- NiZr3N (space group Cmcm): DFT (r2SCAN) 11 component of the elastic stiffness tensor in Voigt notation 310 GPa, 12 component of the elastic stiffness tensor in Voigt notation 112 GPa, 13 component of the elastic stiffness tensor in Voigt notation 102 GPa, 22 component of the elastic stiffness tensor in Voigt notation 259 GPa, 23 component of the elastic stiffness tensor in Voigt notation 99.0 GPa, 33 component of the elastic stiffness tensor in Voigt notation 290 GPa
- Ga4PdRuSc2 (space group Amm2), Mössbauer hyperfine parameters of 99Ru: DFT (r2SCAN) δ(Ru) relative to metallic Ru -0.29 mm/s, Ru quadrupole coupling constant 0.17 mm/s, Ru-site V_zz 2.14 ×10²¹ V/m², EFG asymmetry (Ru) 0.25